Calculated properties

r2SCAN meta-GGA run on Zr2CSi (Pmc21) finished: volume = 15 Å³/atom
DFT (PBE) run on tetragonal Cu6 Ga1 Ti1 (P4/mmm), Hg dopant on a Ga site (HgGa), substitution level 1/4 finished: lattice constant a = 3.780 Å, lattice constant c = 7.332 Å, mean distance from the doped site to its 12 nearest neighbours = 2.702 Å, change in volume per atom = 1.530 %
HSE06 hybrid DFT run on Sb2Te3 (R-3m), sheet, 2 layers finished: calculated band gap = 0.6 eV [expt.: bulk Sb2Te3 (rhombohedral, R-3m): band gap = 0.3 eV]
PBEsol+D3(BJ) run on orthorhombic Ca1 O4 Zn3 (Amm2), (010) surface, t_film = 11.8 Å (remark: doubtful: it includes the strain energy of another functional's geometry) finished: surface energy = 1.0 J/m2
r²SCAN+rVV10 run on monoclinic C6 Ge2 Si7 Sn1 (Pm), Fe dopant on a Si site (FeSi) (site 6 of 7), 14.3% Fe-doped (remark: doubtful: the cells may differ in a second way, such as a distortion that only some of them made, so their differences needn't come from the stated change) finished: net spin moment of the cell = 2.475 μB, largest spin moment on one atom = 2.206 μB
rev-vdW-DF2 run on rhombohedral Ge1 Sb2 Se2 Te2 (R3m), 2D sheet, layer count 1 (remark: doubtful) finished: ionization potential = 5.1 eV
PBE+D3 run on rhombohedral Cd1 Mg1 O6 Zn4 (R3) (remark: doubtful: it includes the strain energy of another functional's geometry) finished: energy of mixing from CdZn5O6 and CdMg5O6 in the R3 structure = 0.044 meV/atom
mBJ run on tetragonal Ba1 O6 Sn1 Sr1 Zr1 (I-4) (remark: doubtful) finished: hole mass (harmonic mean over directions) = 2.671 m_e
HSE06 hybrid DFT run on In3As2Sb (P3m1), Sn substituting for Sb, 1 in 4 (remark: doubtful) finished: net spin moment of the cell = 0.500 μB, largest spin moment on one atom = 0.134 μB
DFT-LDA run on InAlSe3 (R32) finished: volume = 22 Å³/atom
DFT (PBE) run on norsethite BaMgC2O6 (R-3m), (11-20) surface, t_film = 7.6 Å finished: mean distance to the nearest neighbour = 1.506 Å, distance between the film's outermost nuclei = 6.990 Å, shortest distance between two atoms = 1.269 Å
optB88-vdW run on Bi2Sb2SeSTe4 (Cm), sheet, 1 layer (remark: doubtful) finished: ionization potential = 6.0 eV
DFT-LDA run on Bi2SSeTe (R3m), sheet, 2 layers finished: calculated band gap = 0.4 eV
DFT (PBEsol) run on monoclinic ordered PtS0.5Se1.5 (Cm), (010) surface, t_film = 7.4 Å finished: mean distance to the nearest neighbour = 2.380 Å, distance between the film's outermost nuclei = 5.809 Å, shortest distance between two atoms = 2.261 Å
PBE+D3(BJ) run on θ-Al2O3 (C2/m), (100) surface, 17.0 Å film (remark: doubtful: it includes the strain energy of another functional's geometry) finished: surface energy = 0.9 J/m2 [expt.: Al2O3 (phase not stated): mean surface energy = 0.905 J/m² (polycrystal)]
r2SCAN meta-GGA run on Bi2InSbTe6, Pb substituting for Bi (site 1 of 2) in a sheet, 1 in 4 (remark: doubtful) finished: work function = 5.2 eV
r2SCAN meta-GGA run on tetragonal iron monoboride (FeB) (I41/amd), (110) surface, t_film = 5.1 Å (remark: doubtful) finished: work function = 5.1 eV [expt.: FeB (Pnma): work function = 3.6 eV]
DFT-LDA run on In5GaAs6 (Cm), (010) surface, 13.0 Å film finished: calculated smallest direct gap = 0.438 eV
rigid-ion Morse (force field) run on monoclinic Mg4 O7 Zn3 (C2/m) finished: bulk modulus = 177 GPa
DFT (PBE) run on CrB-type YGe (Cmcm) finished: formation energy = -0.9 eV/atom
PET-OMat-S (machine-learned potential) run on cubic Ni3 Pd1 Sn4 Zr4 (P-43m) finished: volume = 20 Å³/atom
HSE06@PBE run on GeSiO4 (P21) finished: calculated band gap = 5.7 eV
DFT (PBEsol) run on cubic Ba2 O6 Sn1 Ta1 (Fm-3m) finished: density of states within about 0.4 eV of the Fermi level = 0.173 states/eV per atom, shear modulus (Hill average) = 67.55 GPa, Young's modulus (Hill average) = 174.7 GPa, highest zone-centre vibration of the computed cell = 756.5 cm⁻¹, Poisson's ratio (Hill average) = 0.293, longitudinal speed of sound in a polycrystal = 5.562 km/s
WC run on tetragonal Ba2 Te3 (I41md) (remark: doubtful) finished: volume = 37 Å³/atom
r2SCAN meta-GGA run on trigonal Au3 Mg2 (P-3m1) finished: density of states within about 0.4 eV of the Fermi level = 0.312 states/eV per atom
PBE0@PBE run on orthorhombic dipotassium trisulfide (K2S3) (Cmc21), (100) surface, t_film = 14.3 Å finished: ionization potential = 5.8 eV
RPBE run on diamond-cubic Ge (Fd-3m), (001) surface, 8.6 Å film, hydrogen-capped finished: ionization potential = 4.8 eV
HSEsol run on monoclinic Co1 F8 Mn2 Zn1 (P2/m) (remark: doubtful: it includes the strain energy of another functional's geometry) finished: energy of mixing from Co3ZnF8 and Mn3ZnF8 in the P2/m structure = 2.482 meV/atom
HSE06 hybrid DFT run on In2SeS, As substituting for Se in a sheet, 1 in 8 finished: ionization potential = 6.4 eV
DFT (PBE) run on orthorhombic Ge6 Ti9 W1 (Amm2), neutral Ge monovacancy (VGe) (site 4 of 4), 32-atom host supercell finished: density of states within about 0.4 eV of the Fermi level = 0.834 states/eV per atom
DFT (PBEsol) run on Cd3Hg3Se2STe3 (Cm) finished: formation energy = -0.3 eV/atom
SCAN run on monoclinic Al1 As2 Ga2 P1 (Cm), (010) surface, t_film = 5.9 Å (remark: doubtful: it includes the strain energy of another functional's geometry) finished: surface energy = 0.9 J/m2